Computed values

At the rev-vdW-DF2//r2SCAN+rVV10 level, a full inhibitor layer of pyridine (bound by pyridine → pyridine*) on wurtzite-type CoO(0001) surface with a bridging OH coverage of 5.7 nm⁻² (model of the native oxide of Co) (surface cell area 1.40 nm², 2.8 molecules nm⁻²) (remark: r2SCAN+rVV10 missed its lab check on layers' densities and losses; the layer with a gap isn't in its best packing; this layer may not form; this method nearly closes the oxide's gap) shows a reaction energy of re-inserting the least stable molecule into the layer of -1.45 eV.
According to ωB97M-V//r2SCAN+rVV10, a full inhibitor layer of 3-hexyne (bound by hexyne + H* → C6H11*) on OH-terminated amorphous SiO$_2$ (4.1 OH nm⁻²) (surface cell area 1.45 nm², 3.4 molecules nm⁻²) (remark: r2SCAN+rVV10 missed its lab check on layers' densities and losses; one patch of a glass that a learned potential made; the layer with a gap isn't in its best packing; the slab has a lower form; this layer may not form) has a reaction energy of re-inserting the least stable molecule into the layer of -1.54 eV.